Computed values

Task: estimate the r2SCAN result for YH6Cu3O6Cl3 (P-3m1) (remark: not the ground state).
Answer: maximum spin magnetic moment on a single atom 0.712 μ_B

Q: What does r2SCAN give for a (11-20)-cut slab of BaMoF6 (about 11 Å thick (on the ordered crystal's own axes), with Cl for the outermost F)?
A: The maximum spin magnetic moment on a single atom is 1.265 μ_B.